First-principles data

We ran HSE06 on r2SCAN geometries on Mg substituting for Ga at the P core of a 30° Shockley partial in cubic GaP (gallium phosphide) (#216) (Burgers vector 1/6⟨112⟩, line along ⟨110⟩, glide plane (111), core structure: glide set, with its core atoms paired along the line, one defect per 15.4 Å of line) (remark: the same calculation in r2SCAN missed its lab check in Si; includes the potential of a charged line, which depends on the cell) and found that its E$_{b}$ to the dislocation (q = -1, E$_{b}$ > 0 attractive) is 0.69 eV.
We ran DD-PBE0 on HSE06 geometries on a Fe atom occupying a Ga lattice site complexed with a Li atom occupying a Ga lattice site in hexagonal gallium nitride (charge q = -1, electron spin 3, symmetry ≈ Cs) (remark: a state with opposed spins is lower; not HSE06's ground state) and found that its N↑ − N↓ summed over all Fe atoms is 4.04 electrons, its N↑ − N↓ summed over all Ga atoms is 0.11 electrons, its N↑ − N↓ summed over all Li atoms is 0.03 electrons and its N↑ − N↓ summed over all N atoms is 1.82 electrons.